First-principles data

interstitial H at the Σ9(221)[11̄0] STGB in CsCl-type NiAl, boundary loaded with 1.35 solute atoms per nm² by PBEsol (remark: not checked against measurements; a lower structure may exist) -> segregation energy from the same sort of site in bulk NiAl (negative if bound) (most stable site) -0.53 eV